We ran SevenNet-0 (machine-learned potential) on BiO<sub>6</sub>SbSr<sub>2</sub> (R-3) and found that its polycrystalline shear modulus in the Voigt-Reuss-Hill approximation is 45.13 GPa, its Young's modulus (Voigt–Reuss–Hill average) is 120.0 GPa, its maximum phonon frequency at Γ (simulation cell) is 640.9 1/cm, its Poisson's ratio ν<sub>H</sub> in the Hill approximation is 0.330, its longitudinal wave speed c<sub>L</sub> in a polycrystal is 5.212 km s⁻¹ and its transverse acoustic velocity v<sub>T</sub> in polycrystalline form is 2.627 km s⁻¹.

When CaF<sub>6</sub>Sr<sub>2</sub> (Immm) is calculated with SevenNet-0 (machine-learned potential), the polycrystalline shear modulus in the Voigt-Reuss-Hill approximation is 31.58 GPa, the Young's modulus (Voigt–Reuss–Hill average) is 82.29 GPa, the maximum phonon frequency at Γ (simulation cell) is 327.9 1/cm, the Poisson's ratio ν<sub>H</sub> in the Hill approximation is 0.303, the longitudinal wave speed c<sub>L</sub> in a polycrystal is 5.400 km s⁻¹ and the transverse acoustic velocity v<sub>T</sub> in polycrystalline form is 2.871 km s⁻¹.

We ran HISS on BaMgAg2Si (I-4m2) and found that its calculated band gap is 0.00 eV.

When Ba<sub>4</sub>Po<sub>3</sub>S (Pm-3m) is calculated with r2SCAN+D3(BJ)-ATM (remark: without LO-TO splitting), the top zone-centre optical mode is 112 1/cm.

We ran r²SCAN on AlAs<sub>2</sub>Ga<sub>3</sub>P<sub>2</sub> (Fmm2) (+5.4% shear deformation between [010] and [001]) and found that its calculated band gap is 1.21 eV.

We ran PET-OMat-S (machine-learned potential) on Ni5SiP (P4/mmm) and found that its polycrystalline shear modulus in the Voigt-Reuss-Hill approximation is 91.35 GPa, its Young's modulus (Voigt–Reuss–Hill average) is 238.7 GPa, its single-crystal elastic constant C11 is 301.1 GPa, its single-crystal elastic constant C12 is 148.2 GPa, its single-crystal elastic constant C13 is 163.9 GPa and its single-crystal elastic constant C33 is 294.2 GPa.

We ran GGA-PBEsol on InBiSbTe (P-1) and found that its E<sub>f</sub> is -0.10 eV/atom.

When MgSc3Ru2 (P4/mmm) is calculated with vdW-DF-cx, the electronic density of states near the Fermi level (within about 0.2 eV) is 0.628 states/eV per atom.

When L12 Pt<sub>3</sub>Sn is calculated with HSE12s, the calculated band gap is 0.00 eV.

When Cu<sub>2</sub>MgTa (P4/mmm) is calculated with r²SCAN, the lowest zone-center optical phonon frequency (negative if imaginary) is 138.1 1/cm.

We ran GGA-PBEsol on NiAgSn (I4/mmm) (remark: without LO-TO splitting) and found that its top zone-centre optical mode is 210 1/cm.

We ran PET-OMat-S (machine-learned potential) on MgYNi2Bi2 (P-3m1) and found that its lowest zone-center optical phonon frequency (negative if imaginary) is 55.33 1/cm.